DFT results

amorphous Si3N4 with 4.3 NH2 and 4.3 NH per nm², reaction WF6 → WF5* + F* at a full inhibitor layer of acetic acid (bound by AcOH + NH2* → C2H3O2* + NH3; 4.3 per nm²), less one molecule per cell,, 1.16 nm² cell, gas at 10 Pa by transition-state theory on optB88-vdW//r2SCAN+rVV10 (remark: not checked against measurements; its edge-sharing tetrahedra may be unusually reactive; one patch of a glass that a learned potential made; the product can fall back, so it assumes a further step that takes 1 s; the slab has a lower form; with estimated vibrations) -> common logarithm of the net per-site reaction rate in s⁻¹ at 250 °C, competition from other reactions ignored -2.8, common logarithm of the net per-site reaction rate in s⁻¹ at 400 °C, competition from other reactions ignored -4.9, common logarithm of the net per-site reaction rate in s⁻¹ at 550 °C, competition from other reactions ignored -6.2
clean Si(001)-2×1, with one P atom just under the site, reaction PH3(g) → PH2* + H* (dissociative adsorption) at the two atoms of one dimer (bare Si and bare Si), 2.36 nm² cell by RPBE//r2SCAN+rVV10 (remark: r2SCAN+rVV10 missed its lab check on barriers) -> transition-state energy relative to the separated reactants 0.00 eV, reverse barrier 1.74 eV
zinc blende GeSi, $\mathrm{Ga_{Si}}$-$\mathrm{Va_{Si}}$ complex, ordered alloy, total magnetic moment 1 μB for q = 0 and 0 μB for q = -1 by r2SCAN (remark: the same atoms are lower as another defect; the spin is unsure; may be a broken-symmetry spin state; from an extrapolated curve; such barriers missed their lab check, and real ones can be far lower) -> height of the crossing point above the initial-state minimum in the configuration coordinate diagram, electron capture at q = 0 2.28 eV, classical hole capture barrier at charge -1 from the configuration coordinate diagram 0.13 eV
amorphous InGaZnO$_{4}$ with a low mass density of 5.24 g cm⁻³, O atom (bonded to 3 Ga; 2.58 Å from the defect) at an O vacancy (charge +2; the missing O was bonded to 1 In and 2 Ga; nearest metals Ga at 1.9 Å, Ga at 2.2 Å, In at 2.7 Å, Ga at 3.2 Å and Zn at 3.5 Å) by r2SCAN (remark: not checked against measurements; a learned potential made the glass; without the cell's charged background, about 0.2 eV higher per unit of positive charge; with the core hole its sign may differ) -> ΔE$_{B}$(O 1s, initial state) with respect to the pristine-film O average 0.83 eV, initial-state ΔBE(O 1s) vs. the same atom without the defect 0.24 eV